DFT results

MgHfRh2 in Fm-3m, No. 225 / DFT (PBEsol) / volume: 15.6 Å³ per atom